DFT results

| compound | system | functional | remark | Bader charge on Al in the ground state [e] | Al Bader charge (core-hole state, incl. hole charge) [e] |
|---|---|---|---|---|---|
| Al2O3 (amorphous, bare surface) | surface Al atom (bonded to 5 O; 2.4 Å below the adsorbate-free surface's top heavy atom) beside reacted AlMe3 (split into C2H6Al (on Al and O) and CH3 (on Al)), coverage 0.90 per nm² | r2SCAN on r2SCAN+rVV10 geometries | one small patch, and a learned potential made the glass; other products may be lower | 2.51 | 2.97 |